a Ga vacancy with added 3 H near the interface of amorphous SiO2 on amorphous InGaZnO4 (model 2) (2.4 Å from interface 1 on the amorphous InGaZnO4 side) was studied in hybrid DFT (HSE06) (remark: one site in one model; one charge is only metastable; the glass itself may hold the carrier; includes a wider rearrangement of the stack; this method missed its lab check), where its trap energy ET − EV for the +1/0 transition, with respect to the a-InGaZnO4 valence band equals -0.01 eV.